HSE06 run on (10-11)-oriented Co2CuSn4 surface (R-3m), 10.5 Å film finished: work function = 4.37 eV
HSE06 run on Mg5Bi (R32), (10-10) surface, 8.0 Å film finished: work function = 3.41 eV
PBEsol run on (1 1 0)-oriented Pt2PdCu3 surface (P4/mmm), 3.9 Å film finished: work function = 5.35 eV
PBEsol run on (10-11)-oriented Co2PtNi2 surface (R-3m), 6.7 Å film finished: work function = 4.95 eV
r2SCAN run on (1 1 0)-oriented MnRhTe surface (F-43m), 4.3 Å film finished: work function = 4.31 eV
LDA run on NaCuF3 (Pnma), (100) surface, 8.3 Å film (remark: doubtful) finished: work function = 6.43 eV
r2SCAN run on RhPt4, (110) film, about 9 Å thick ({210} on the underlying cubic axes) finished: work function = 5.30 eV
r2SCAN+SOC run on (1 1 0)-oriented PtAuAgZn surface (P4mm), 4.1 Å film finished: work function = 4.80 eV